First-principles data

rev-vdW-DF2 predicts that N-terminated ε-TaN(10-11) with one Ta atom 3.3 Å below the surface replaced by Sc has a signed vertical distance of Sc above the clean slab's top atoms of -3.31 Å, a displacement Δr of Sc from its nominal lattice site of 0.01 Å, a nearest-neighbor Sc–N distance of 2.09 Å, a nearest-neighbor Sc–Ta distance of 2.91 Å, a QTAIM charge of Sc of 1.48 e and a max. host atom displacement of 0.08 Å.

rev-vdW-DF2 predicts that the Sc_Al defect in the topmost plane of the Al-terminated (100) surface of NiAl has a signed vertical distance of Sc above the clean slab's top atoms of 0.48 Å, a displacement Δr of Sc from its nominal lattice site of 0.48 Å, a nearest-neighbor Sc–Ni distance of 2.70 Å, a nearest-neighbor Sc–Al distance of 2.98 Å, a QTAIM charge of Sc of 1.32 e and a max. host atom displacement of 0.08 Å.

rev-vdW-DF2 predicts that Al-terminated θ-CuAl2(001) with one Cu atom 3.5 Å below the surface replaced by Sc (relaxed Sc position: off-site) (remark: in this small cell a structure with slid planes lies lower) has a signed vertical distance of Sc above the clean slab's top atoms of -3.02 Å, a displacement Δr of Sc from its nominal lattice site of 0.98 Å, a nearest-neighbor Sc–Al distance of 2.74 Å, a nearest-neighbor Sc–Cu distance of 2.75 Å, a QTAIM charge of Sc of 1.16 e and a max. host atom displacement of 1.14 Å.

rev-vdW-DF2 predicts that the Si-terminated tetragonal WSi2(112) surface with one Si atom at 2.5 Å depth replaced by Sc has a signed vertical distance of Sc above the clean slab's top atoms of -2.45 Å, a displacement Δr of Sc from its nominal lattice site of 0.14 Å, a nearest-neighbor Sc–Si distance of 2.62 Å, a nearest-neighbor Sc–W distance of 2.70 Å, a QTAIM charge of Sc of 1.26 e and a max. host atom displacement of 0.54 Å.

rev-vdW-DF2 gives one Sc atom filling a monovacancy 2.3 Å beneath the Pd(111) surface a signed vertical distance of Sc above the clean slab's top atoms of -2.15 Å, a displacement Δr of Sc from its nominal lattice site of 0.11 Å, a nearest-neighbor Sc–Pd distance of 2.72 Å, a QTAIM charge of Sc of 1.55 e and a max. host atom displacement of 0.05 Å.

rev-vdW-DF2 predicts that one Sc atom filling a monovacancy 4.6 Å beneath the Pt(111) surface has a signed vertical distance of Sc above the clean slab's top atoms of -4.54 Å, a displacement Δr of Sc from its nominal lattice site of 0.04 Å, a nearest-neighbor Sc–Pt distance of 2.76 Å, a QTAIM charge of Sc of 1.57 e and a max. host atom displacement of 0.06 Å.

rev-vdW-DF2 predicts that Sc substituting for one Ti atom at a depth of 5.1 Å in Si/Ti-terminated TiSi(210) (axes b < c < a) has a signed vertical distance of Sc above the clean slab's top atoms of -5.11 Å, a displacement Δr of Sc from its nominal lattice site of 0.03 Å, a nearest-neighbor Sc–Si distance of 2.60 Å, a nearest-neighbor Sc–Ti distance of 3.20 Å, a QTAIM charge of Sc of 1.26 e and a max. host atom displacement of 0.09 Å.